amorphous In-Ga-Zn-O (In:Ga:Zn = 2:3:1), In atom (neighbours O at 2.08, 2.10 and 2.11 Å; H at 1.77 and 2.19 Å; nearest metal Ga at 3.19 Å; 1.77 Å from the defect) at an O vacancy holding two H (charge 0; as two H on metals; the missing O was bonded to 1 In and 2 Ga; nearest metals In at 1.9 Å, Ga at 2.0 Å, Ga at 2.5 Å, Ga at 3.2 Å and Ga at 3.6 Å) | HSE06 ΔSCF on r2SCAN geometries (remark: not checked against measurements; a learned potential made the glass; includes a lasting rearrangement of the glass) | indium 3d core-level binding energy minus its mean value in the film without defects 0.10 eV
amorphous In-Ga-Zn-O (In:Ga:Zn = 3:2:1), In atom (neighbours O at 2.04, 2.10, 2.10 and 2.23 Å; H at 1.89 Å; nearest metal In at 3.14 Å; 1.89 Å from the defect) at an O vacancy holding one H (charge +1; as H on metal; the missing O was bonded to 4 In; nearest metals In at 2.0 Å, In at 2.2 Å, In at 2.2 Å, In at 2.3 Å and Ga at 3.3 Å) | HSE06 ΔSCF on r2SCAN geometries (remark: not checked against measurements; a learned potential made the glass; without the cell's charged background, about 0.2 eV higher per unit of positive charge) | indium 3d core-level binding energy minus its mean value in the film without defects 0.19 eV